Simulation summary

| Crystal | Space group | System | Method | Remark | Result |
|---|---|---|---|---|---|
| CsKNa$_2$Te$_2$ | C2/m | - | DD-r²SCANH | - | calculated largest eigenvalue gap in the neighborhood of the Fermi level 3.663 eV; calculated HOMO-LUMO gap 3.663 eV |
| WMo$_2$SSe$_5$ | Cm | atomically thin sheet, 1 layer | rev-vdW-DF2 | doubtful | VBM depth below vacuum 5.65 eV |
| Cu$_7$Zn$_2$ | P$\bar{6}$2m | (10$\bar{1}$0) surface plane, 18.0 Å film | LDA | doubtful: it includes the strain energy of another functional's geometry | surface energy σ 1.68 J m-2 |
| ScRhIn5 | P4/mmm | - | rMS-RPBEl | - | electronic density of states near the Fermi level (within about 0.4 eV) 0.341 states/eV per atom |
| MoPd$_2$ | Cmcm | - | r²SCAN-L | doubtful: it includes the strain energy of another functional's geometry | enthalpy of formation -0.06 eV/atom |
| Ta$_2$AlC MAX phase | - | In dopant on a Ta site, 1 in 16 | HSE06 | - | electronic density of states near the Fermi level (within about 0.4 eV) 0.234 states/eV per atom |
| MnAuZn$_2$ | I$\bar{4}$m2 | - | PBEsol | - | electronic density of states near the Fermi level (within about 0.2 eV) 0.348 states/eV per atom; Fermi velocity averaged over the Fermi surface 7.030 10⁵ m/s; DOS spin polarization near E$_F$ -11.84 %; G$_{VRH}$ 35.95 GPa; VRH Young's modulus 98.60 GPa; elastic tensor component C$_{11}$ 171.4 GPa |
| ZrIn2Ga | P4/mmm | neutral In-on-Ga antisite, 32-atom cell, from the pure elements | HSE06 | doubtful: it includes the strain energy of another functional's geometry | E$_{form}$ 0.36 eV |
| Mg$_3$ZnIn$_2$ | P4/mmm | - | r²SCAN | - | electronic density of states near the Fermi level (within about 0.2 eV) 0.376 states/eV per atom |
| K$_2$Na$_2$ThO$_4$ | C2/m | (001) surface plane, 14.2 Å film | PBEsol | - | calculated band gap 1.72 eV |
| Ta$_2$NbSb | P4$_2$/mmc | neutral antisite Nb on the Ta sublattice, 32-atom cell | r²SCAN | - | average outward movement of the atoms coordinating the defect site 0.002 Å; maximum host-atom displacement 0.008 Å |
| IrRuCo$_2$Ni$_4$Al$_8$ | Fmm2 | - | MS-B86bl | doubtful | net magnetization 0.15 μ_B/atom |
| rubidium permanganate (RbMnO$_4$) | Pnma | (001) surface plane, 7.6 Å film | r²SCAN | - | surface energy σ 0.14 J m-2 |
| Ca$_2$CdSb$_2$ | Pnma | (010) surface plane, 9.2 Å film | AM05 | doubtful: it includes the strain energy of another functional's geometry | surface energy σ 0.79 J m-2 |
| Ta3CrSe8 | P-6m2 | neutral Se interstitial, 36-atom cell | PBEsol | not the ground state | electronic density of states near the Fermi level (within about 0.4 eV) 0.625 states/eV per atom; DOS spin polarization near E$_F$ 13.28 %; total spin moment m$_s$ of the cell 6.522 Bohr magnetons; largest local magnetic moment (spin contribution) 2.840 Bohr magnetons |
| cerium niobate (CeNbO$_4$) | C2/c | (010) surface plane, 5.6 Å film | PBEsol | - | surface energy σ 1.22 J m-2 |